First-principles data

Crystal & Space group & System & Functional & Result \\
\hline
Ca2NiOsO6 & P21/c & - & PBE+U & E_form -2.27 eV per atom \\
Ca2HSb & P-6m2, #187 & pressure: 6 GPa & PBEsol & computed minimum direct band gap 1.674 eV \\